DFT results

Compound & Symmetry & Case & Method & Remark & Result \\
\hline
α-Al2O3 & R-3c & Br on O's site, net spin 1 μB at charge +2 and 0 μB at charge +1, in a metastable form at charge +1 & DFT-r2SCAN & one charge is never the lowest (negative U); such values missed their lab check & relaxation energy (charge +2, from the geometry of charge +1) 0.80 eV; Huang Rhys factor (charge +2, from the geometry of charge +1) 14; effective phonon energy (charge +2, along the +2/+1 configuration coordinate) 39 meV; relaxation energy (charge +1, from the geometry of charge +2) 1.06 eV; Huang Rhys factor (charge +1, from the geometry of charge +2) 18; effective phonon energy (charge +1, along the +2/+1 configuration coordinate) 47 meV \\
the reaction MoO2(C2H5)Cl* → MoO2(C2H4)Cl* + H* on Mo(110) & - & - & harmonic transition-state theory on r2SCAN+rVV10//rev-vdW-DF2 & the same calculation in rev-vdW-DF2 missed its lab check on barriers & log10 of the forward rate constant in s⁻¹ (200 °C) 6.2; log10 of the forward rate constant in s⁻¹ (300 °C) 7.3; log10 of the forward rate constant in s⁻¹ (400 °C) 8.2; log10 of the backward rate constant in s⁻¹ (300 °C, per site at unit coverages) 0.3 \\
beta-Si$_{3}$N$_{4}$ & - & Ge$_{\mathrm{N}}$, charge -2, spin 1/2, on the N site with 3 Si at a mean 1.74 Å, about Cs symmetry, nucleus: Ge with 3 Si at 2.19 to 2.22 Å, part of the defect, 2.19 Å from the atom with the most spin & r2SCAN on HSE06 geometries & this charge is never the stable one; the isotropic part lacks core polarization & isotropic ⁷³Ge hyperfine coupling a 2.50 MHz; axial ⁷³Ge hyperfine coupling b (A∥ = a + 2b) 0.28 MHz \\
Al$_{2}$La & Fd$\bar{3}$m & La on Al's site paired with interstitial Al, lowest-energy configuration found & RPBE + dilute-defect thermodynamics & not checked against measurements & effective (Arrhenius) formation energy at 300 °C (stoichiometric crystal) 3.78 eV; effective (Arrhenius) formation energy at 300 °C (0.2 at.% excess Al) 4.82 eV; effective (Arrhenius) formation energy at 300 °C (0.2 at.% excess La) 2.61 eV \\